First-principles data

the AlH(N(CH₃)₂)2 adsorbate on the Al/Co-terminated CoAl(110) slab was studied in optB88-vdW//rev-vdW-DF2 (remark: the same calculation in rev-vdW-DF2 missed its lab check on binding energies; some starts fell apart, so it may be short-lived), where its harmonic free energy of adsorption at 10 Pa and 200 °C equals -1.76 eV, its harmonic free energy of adsorption at 10 Pa and 300 °C equals -1.45 eV and its harmonic free energy of adsorption at 10 Pa and 400 °C equals -1.15 eV.
HF(ads) on TiSi₂(021) (C49 structure, Si termination, a < c < b) was studied in optB88-vdW//rev-vdW-DF2 (remark: the same calculation in rev-vdW-DF2 missed its lab check on binding energies), where its harmonic free energy of adsorption at 10 Pa and 200 °C equals 0.68 eV, its harmonic free energy of adsorption at 10 Pa and 300 °C equals 0.87 eV and its harmonic free energy of adsorption at 10 Pa and 400 °C equals 1.06 eV.
chd adsorbed on Si-terminated hexagonal MoSi2(10-11) (chd: 1,3-cyclohexadiene) was studied in r2SCAN+rVV10//rev-vdW-DF2 (remark: the same calculation in rev-vdW-DF2 missed its lab check on binding energies), where its harmonic free energy of adsorption at 10 Pa and 200 °C equals -0.32 eV, its harmonic free energy of adsorption at 10 Pa and 300 °C equals -0.04 eV and its harmonic free energy of adsorption at 10 Pa and 400 °C equals 0.24 eV.
the Al-terminated γ-TiAl(110) surface with adsorbed Al(CH₃CH(CH₂)CH₃)2Br was studied in optB88-vdW//rev-vdW-DF2 (remark: the same calculation in rev-vdW-DF2 missed its lab check on binding energies; some starts fell apart, so it may be short-lived), where its harmonic free energy of adsorption at 10 Pa and 200 °C equals -0.09 eV, its harmonic free energy of adsorption at 10 Pa and 300 °C equals 0.21 eV and its harmonic free energy of adsorption at 10 Pa and 400 °C equals 0.51 eV.
Within r2SCAN+rVV10//rev-vdW-DF2, the CH₂CH₂CH₂CHCH ring adsorbed on Ir(211) (remark: the same calculation in rev-vdW-DF2 missed its lab check on binding energies) is found to have a harmonic free energy of adsorption at 10 Pa and 200 °C of -1.26 eV, a harmonic free energy of adsorption at 10 Pa and 300 °C of -0.98 eV and a harmonic free energy of adsorption at 10 Pa and 400 °C of -0.71 eV.
Within rev-vdW-DF2, AlH(CH3)I adsorbed on Al-terminated Al3Ti(110) (remark: this method missed its lab check on binding energies) is found to have a harmonic free energy of adsorption at 10 Pa and 200 °C of -0.58 eV, a harmonic free energy of adsorption at 10 Pa and 300 °C of -0.31 eV and a harmonic free energy of adsorption at 10 Pa and 400 °C of -0.05 eV.
Within optB88-vdW//rev-vdW-DF2, AlH₂(acac)(ads) on Cu(111) (acac: acetylacetonate) (remark: the same calculation in rev-vdW-DF2 missed its lab check on binding energies; some starts fell apart, so it may be short-lived) is found to have a harmonic free energy of adsorption at 10 Pa and 200 °C of -0.03 eV, a harmonic free energy of adsorption at 10 Pa and 300 °C of 0.24 eV and a harmonic free energy of adsorption at 10 Pa and 400 °C of 0.52 eV.
Al(C2H5)2(EtCp) adsorbed on Al-terminated RuAl(100) was studied in r2SCAN+rVV10//rev-vdW-DF2 (remark: the same calculation in rev-vdW-DF2 missed its lab check on binding energies), where its harmonic free energy of adsorption at 10 Pa and 200 °C equals -0.19 eV, its harmonic free energy of adsorption at 10 Pa and 300 °C equals 0.14 eV and its harmonic free energy of adsorption at 10 Pa and 400 °C equals 0.47 eV.